Calculated properties

crystal  symmetry  case  functional  remark  calculated band gap [eV]
SnBiTe3  P21/m  -  MS-B86bl  -  0.0
Ga3P2As  I-4m2  -  LDA  -  1.1
CaMgGeSiN4  I-4  1 + 1 superlattice  HSE06  -  4.4
Rb2MnBr4  I4/mmm  -  HSE06  not the ground state  3.6
Co2FeAl  Fm-3m  -  HSE06  -  0.0
Ir2Pb3  P-3m1  -  HSE06  doubtful: it relaxed to a cell whose proportions differ from the given one's by over 8%  0.0
Au2Zn3Cu3  Pmmm  1 + 1 superlattice  PBEsol+D3  -  0.0
ScTi3P2  I4mm  -  HSE06  -  0.0
CoInSn  P4/mbm  1 + 1 superlattice  HISS  -  0.0
ordered Hg0.5Cd0.5S0.5Te0.5  R3m  -  LDA  -  0.0
ScCu2Ag2Sn  Imm2  1 + 1 superlattice  SCAN  -  0.0
La2CoNi  P-3m1  3 + 3 superlattice  WC  -  0.0
TiTaCo  Fmmm  -  r²SCAN  -  0.0
Ba3SSe2  P-3m1  -  SOGGA11-X  -  4.6
LuTi2Ir2  I4/mmm  -  r²SCAN  -  0.0
HfInN2  P4/nmm  4 + 4 superlattice  r²SCAN  -  0.0
CoNiCuAl3  Pmmm  1 + 1 superlattice  r²SCAN  -  0.0
LiYbAg2Sb2  P-3m1  -  r²SCAN  doubtful  0.0
Hg4SrAs2  R-3m  -  MS-B86bl  -  0.0
Nb6GeSb  Pm-3  1 + 1 superlattice  sX-LDA  -  0.0
Pd3Cu2  R-3m  -  rMS-RPBEl  -  0.0
Ta2CoAgCu4  Pmm2  1 + 1 superlattice  GGA-PBEsol  -  0.0
Mg4Ta2Pd3Pt3  Pmma  2 + 2 superlattice  r²SCAN  -  0.0
TaTi  P-6m2  3 + 3 superlattice  revTPSS  -  0.0